crystal, space group, method, remark, total-energy difference E − E_R-3m [meV per atom]
palladium(II) selenide (PdSe), P63/mmc, LDA (VWN), doubtful: it includes the strain energy of another functional's geometry, -55.04